| Compound | System | Theory | Remark | Result |
|---|---|---|---|---|
| interstitial H near the interface of orthorhombic HfO2(100) on amorphous Al2O3 | 6.3 Å into the orthorhombic HfO2 from interface 2, bonded to 1 O at charge +1, bonded to 2 Hf at charge -1 | HSE | one site in one model; a metastable level; the H stays a proton, with its electrons on the stack's own atoms; its depth differs with its charge; this method missed its lab check; includes rebonding | vertical 0 → +1 transition level above the valence band maximum of orthorhombic HfO2 3.86 eV; energy gained by relaxing the defect in charge state +1 from the geometry of charge state 0 1.84 eV; mass-weighted displacement ΔQ between charge states +1 and 0 7.2 amu^½ Å |
| H interstitial near the o-HfO2(100)/a-SiO2 interface | depth of 1.5 Å in amorphous SiO2 from interface 2, 1 O neighbor(s) in charge state +1, 1 Hf and 1 Si neighbor(s) in charge state -1 | HSE | one site in one model; a metastable level; the H stays a proton, with its electrons on the stack's own atoms; its depth differs with its charge; this method missed its lab check; includes rebonding | vertical 0 → -1 transition level above the valence band maximum of orthorhombic HfO2 6.05 eV; energy gained by relaxing the defect in charge state -1 from the geometry of charge state 0 3.34 eV; mass-weighted displacement ΔQ between charge states 0 and -1 12.6 amu^½ Å |